Calculated properties

orthorhombic InPd4Au (space group Cmmm, #65); HSE06 (remark: doubtful: it relaxed to a cell whose proportions differ from the given one's by over 8%); computed E_gap 0.00 eV
hexagonal Lu2AsTe (space group P63/mmc, #194); HSE06; computed E_gap 0.00 eV